* Nb3AlC2 (P6_3/mmc), (0001)-plane biaxial strain: -2%: CHGNet 0.3.0 (machine-learned potential) energy relative to the unstrained cell 5.922 meV/atom, mean in-plane stress, positive in tension -3.810 GPa